{"formula": "reaction Rh(acac)(CO)2* → Rh(CH3C(O)CHC(CH2)O)(CO)2* + H* on Rh(111) precovered with 5.1 O per nm²", "case": "1.57 nm² cell, acac: acetylacetonate", "xc": "harmonic transition-state theory on RPBE//rev-vdW-DF2", "remark": "may be too fast, as any rise to the separated fragments isn't counted; the reactant is unbound in this method, so this means little", "log₁₀ of the forward rate constant kf (s⁻¹) at 200 °C": 6.0, "log₁₀ of the forward rate constant kf (s⁻¹) at 300 °C": 7.1, "log₁₀ of the forward rate constant kf (s⁻¹) at 400 °C": 7.9}